Calculated properties

Within GGA-PBE, Re₂Co₃B₃C₂ (Imm2, orthorhombic) is found to have a unit cell dimension a of 2.771 angstrom, a length of lattice vector b of 14.78 angstrom and a unit-cell parameter c of 4.448 angstrom.

Within MS2, TiWRh₂ (P4/mmm, tetragonal) is found to have a density of states within about 0.2 eV of the Fermi energy of 0.813 states/eV per atom and a mean Fermi velocity ⟨vF⟩ of 4.362 10⁵ m/s.